DFT results

strontium scandium copper telluride (SrScCuTe₃) in Cmcm; LDA; volume per atom 25.7 Å^3/atom
Fe2CoMn2Ni in P4mm; r²SCAN+rVV10; net spin moment 2.59 μB per atom
WMoNiAl intermetallic in F4̄3m; LDA; volume per atom 13.8 Å^3/atom
Sr6Bi3IBr2 in C2/m, +4.5% biaxial strain in the (001) plane; r2SCAN; E_strained − E_unstrained 21.43 meV/atom; mean in-plane stress σ∥ (positive = tensile) 1.846 GPa
CrAu₃ intermetallic in Pm3̄m; SevenNet-l3i5 (machine-learned potential); volume per atom 17.6 Å^3/atom
VCrNi₈ intermetallic in P4/m, biaxially strained by +2.4% in the (001) plane; optB88-vdW; computed energy gap 0.00 eV
Ga₂NP in R3m, biaxially strained by +1.5% in the (0001) plane; r2SCAN; lowest zone-center optical phonon frequency (negative if imaginary) 71.79 cm-1
ordered HfGeSe₀.₇₅S₀.₂₅ in I4mm; PET-OMat-S (machine-learned potential); G_Hill 70.50 GPa; Hill Young's modulus EH 174.6 GPa; frequency of the highest optical mode at Γ in the computed cell 250.9 cm-1; enthalpy of mixing ΔH_mix from the P4/nmm end members HfGeSe and HfGeS 9.367 meV/atom; Hill-averaged Poisson ratio 0.238; aggregate compressional wave velocity VP 4.660 km/s
ordered Ba₀.₇₅Ca₀.₂₅AgSn in C2; r2SCAN; density 6.518 g cm⁻³; average distance from each atom to its closest neighbor 3.040 Å; unit cell dimension a 9.486 Å; lattice constant b 8.575 Å; c lattice constant 9.476 Å; β (conventional cell) 116.1 degrees
potassium yttrium indium bromide (KYIn₂Br₆) in R3; HSE06; Debye temperature from elastic wave velocities 94.58 K
ordered Ga₀.₈Al₀.₂Sb₀.₂As₀.₈ in R3m; GFN1-xTB (tight binding); volume per atom 24.5 Å^3/atom
Ba2HfSe4 in I4/mmm; PBEsol; Debye temperature from elastic wave velocities 220.3 K